DFT results

[PBEsol ΔSCF on r²SCAN+rVV10 geometries] clean Al(111), surface Al atom (bonded to 9 Al, and to S of the adsorbate; 0.2 Å above the adsorbate-free surface's top heavy atom) beside intact adsorbed EtSH, adsorbed at an areal density of 0.91/nm² (remark: its lab check passed, but had no case like this): core-level Al 2p3/2 binding energy (from the Fermi level, calibrated to one measured line) = 72.99 eV, core-level Al 2p3/2 binding-energy shift (relative to the substrate's own line) = 0.34 eV
[RPBE ΔSCF on r²SCAN+rVV10 geometries] bare NiAl (110) substrate, surface Al atom (bonded to 6 Ni and 4 Al, and to Cl of the adsorbate; 0.1 Å below the adsorbate-free surface's top heavy atom; one of 3 alike) beside reacted WCl6 (split into Cl4W (on Al and Ni) and 2 × Cl (on Al and Ni)), adsorbed at an areal density of 1.08/nm² (remark: its lab check passed, but had no case like this; its calibration, in a metal, may not carry over; other products may be lower): core-level Al 2p3/2 binding energy (from the Fermi level, calibrated to one measured line) = 72.91 eV
[HSE06 ΔSCF on r²SCAN+rVV10 geometries] amorphous Al2O3 with 7.2 OH per nm², surface Al atom (bonded to 5 O, and to O of the adsorbate; 2.0 Å below the adsorbate-free surface's top heavy atom) beside intact adsorbed iPrOH, coverage 0.90 per nm² (remark: one small patch, and a learned potential made the glass; the surface is metastable, as it has a lower form; its calibration, in a metal, may not carry over): core-level Al 2p3/2 binding energy (from the vacuum level of the adsorbate-free surface, calibrated to one measured line) = 79.87 eV
[RPBE ΔSCF on r²SCAN+rVV10 geometries] bare RuAl (110) substrate, Al atom (in CH3AlCl; bonded to C and Cl, and to 2 Ru of the surface) of reacted AlMeCl2 (split into CH3AlCl (on Ru) and Cl (on Al and Ru)), adsorbed at an areal density of 1.00/nm² (remark: its lab check passed, but had no case like this; its calibration, in a metal, may not carry over; other products may be lower): core-level Al 2p3/2 binding energy (from the Fermi level, calibrated to one measured line) = 72.88 eV
[PBEsol ΔSCF on r²SCAN+rVV10 geometries] non-crystalline SiO₂ carrying 4.1 OH per nm² of surface, Al atom (bonded to 3 N, and to O of the surface) of intact adsorbed Al(NMe2)3, adsorbed at an areal density of 0.69/nm² (remark: its lab check passed, but had no case like this; one small patch, and a learned potential made the glass; the surface is metastable, as it has a lower form; its calibration, in a metal, may not carry over; at best metastable, as a reacted form is lower): core-level Al 2p3/2 binding energy (from the vacuum level of the adsorbate-free surface, calibrated to one measured line) = 79.20 eV
[r²SCAN ΔSCF on r²SCAN+rVV10 geometries] gaseous triisopropylaluminium (Al(iPr)3), Al atom (bonded to 3 C), molecule in isolation (remark: its lab check passed, but lacked some of these elements; its calibration, in a metal, may not carry over): core-level Al 2p3/2 binding energy (from the vacuum level, calibrated to one measured line) = 78.66 eV
[r²SCAN ΔSCF on r²SCAN+rVV10 geometries] bare AlN (101̄0) substrate, surface Al atom (bonded to 3 N, and to C of the adsorbate; 0.1 Å above the adsorbate-free surface's top heavy atom) beside reacted AlMe3 (split into C2H6Al (on Al and N) and CH3 (on Al)), adsorbed at an areal density of 1.08/nm² (remark: its lab check passed, but had no case like this; its calibration, in a metal, may not carry over; other products may be lower): core-level Al 2p3/2 binding energy (from the vacuum level of the adsorbate-free surface, calibrated to one measured line) = 77.45 eV